| formula | space group | system | functional | result | lab value |
|---|---|---|---|---|---|
| InGa2PBi2 | I-4m2 | - | PET-OMat-S (machine-learned potential) | polycrystalline shear modulus in the Voigt-Reuss-Hill approximation 16.48 GPa; Hill Young's modulus EH 43.36 GPa; elastic stiffness constant C11 60.18 GPa; elastic stiffness constant C12 24.54 GPa; elastic stiffness constant C13 32.74 GPa; elastic stiffness constant C33 52.11 GPa | - |
| antifluorite Na2Se | - | +1% (001) biaxial strain | PBEsol | polycrystalline shear modulus in the Voigt-Reuss-Hill approximation 14.97 GPa; Hill Young's modulus EH 37.11 GPa; energy relative to the unstrained structure 0.806 meV/atom; mean in-plane stress σ∥ (positive = tensile) 0.503 GPa; polycrystalline Poisson's ratio ν (Hill average) 0.239 | - |
| InN | Cmc21, No. 36 | - | PBEsol | polycrystalline shear modulus in the Voigt-Reuss-Hill approximation 54.18 GPa; Hill Young's modulus EH 143.4 GPa; polycrystalline Poisson's ratio ν (Hill average) 0.323; longitudinal wave speed cL in a polycrystal 5.482 km s⁻¹; transverse wave speed cT in a polycrystalline solid 2.802 km s⁻¹; Debye temperature ΘD from the average sound velocity 374.8 K | InN (P63mc): Debye temperature = 660 K (calorimetric, fit over narrow temperature range, heat capacity Debye fit) |
| TaWMoP3 | P3m1, No. 156 | - | PET-OMat-S (machine-learned potential) | polycrystalline shear modulus in the Voigt-Reuss-Hill approximation 136.9 GPa; Hill Young's modulus EH 338.1 GPa; elastic stiffness constant C11 324.4 GPa; elastic stiffness constant C12 117.5 GPa; elastic stiffness constant C13 145.6 GPa; elastic stiffness constant C33 489.6 GPa | - |